Calculated properties

Q: What does r²SCAN give for GeHfO$_8$Sn$_2$ (Cmm2, no. 35)?
A: The volume per atom is 11.5 Å^3/atom.

Q: What does MACE-MPA-0 (machine-learned potential) give for Cu$_2$Si$_2$Yb (I4/mmm, no. 139)?
A: The volume per atom is 16.2 Å^3/atom.

Task: estimate the HSE06 result for LaGaZn (C2/m).
Answer: volume per atom 22.8 Å^3/atom

Task: estimate the PET-MAD-S 1.6 (machine-learned potential) result for AsTi (P4/nmm, no. 129) (remark: doubtful).
Answer: volume per atom 17.4 Å^3/atom

Task: estimate the vdW-DF2 result for AsPdSr (Cmcm, no. 63).
Answer: volume per atom 26.1 Å^3/atom

Q: What does GFN1-xTB (tight binding) give for PbSe$_2$ (I4/mcm, no. 140) (biaxial ε$_∥$ = -0.75%, (001) plane)?
A: The volume per atom is 23.2 Å^3/atom.

Q: What does HSE06 give for GeMoO$_2$ (R$\bar{3}$m, no. 166) (-2% [11$\bar{2}$0] uniaxial strain)?
A: The volume per atom is 11.5 Å^3/atom.

Task: estimate the MACE-MPA-0 (machine-learned potential) result for TaPdCu (P-6m2).
Answer: volume per atom 15.0 Å^3/atom